DFT results

| compound | system | method | remark | binding energy E_b of the oxygen 1s level with respect to the vacuum level of the surface without adsorbates (calibrated to one measured line) [eV] | oxygen 1s core-electron binding energy shift (ΔCEBE) from the same level in the substrate [eV] | initial-state O 1s chemical shift referenced to the substrate signal [eV] | O 1s final-state shift vs. the substrate line [eV] |
|---|---|---|---|---|---|---|---|
| OH-covered β-Ga2O3(010) (terminal hydroxyl density 5.8 nm⁻², bridging hydroxyl density 5.8 nm⁻²) | surface O atom (bonded to H and Ga, and to Si of the adsorbate; donating an H bond to O; 0.2 Å above the adsorbate-free surface's top heavy atom) beside the adsorbed product of the step O-H* + Si2Cl6 → O-Si(SiCl3)Cl2* + HCl (SiCl3 = trichlorosilyl), coverage 0.73 per nm² | r²SCAN ΔSCF on r²SCAN+rVV10 geometries | its lab check passed, but had no case like this; the product may have lower forms | 537.21 | 1.47 | 0.75 | 0.72 |